Simulation summary

OH-terminated m-HfO2(-111) (terminal OH: 2.3 nm⁻², bridging OH: 2.3 nm⁻²), surface Hf atom (bonded to 6 O, and to O of the adsorbate; 1.6 Å below the adsorbate-free surface's top heavy atom; one of 3 alike) beside intact adsorbed Mo(CO)6, 0.76 nm⁻² coverage by PBEsol ΔSCF on r2SCAN+rVV10 geometries (remark: its lab check passed, but had no case like this; a bond of the surface opens; less sure for a transition metal in a compound) → Hf 4f7/2 chemical shift referenced to the substrate's own Hf 4f7/2 line 0.07 eV